Crystal; System; Functional; eQV_zz/h at the ⁷⁵As nucleus [MHz]; Site spin magnetisation (Voronoi-cell integration) [electrons]
zincblende gallium arsenide; defect pair of an arsenic-on-gallium antisite defect and a substitutional tin impurity at the gallium site, charge 0, spin 1/2, about Cs symmetry, nucleus: As with 4 Ga at 2.44 to 2.45 Å, 5.56 Å from the atom with the most spin; r2SCAN on HSE06 geometries; -13.3; 0.014